r2SCAN ΔSCF on r2SCAN+rVV10 geometries gives a surface Zn atom (bonded to 4 O; 1.3 Å below the adsorbate-free surface's top heavy atom; one of 3 alike) beside intact adsorbed SiH2I2 on hydroxyl-covered wurtzite-type ZnO(0001) bearing 5.6 bridge-bonded OH groups per square nanometer (θ = 0.92 nm⁻²) (remark: its lab check passed, but had no case like this; the slab has an unscreened polarization field; the slab's own field lowers the top's lines by roughly 0.2 eV against the substrate's; its calibration, in a metal, may not carry over; at best metastable, as a reacted form is lower; a bond of the surface opens) a Zn 2p3/2 binding energy (referenced to the vacuum level of the adsorbate-free surface, calibrated to one measured line) of 1024.65 eV.